Computed values

According to LDA, TaNbCo₃Ga in P6̄m2 has a density of states within about 0.4 eV of the Fermi level of 1.285 states/eV per atom.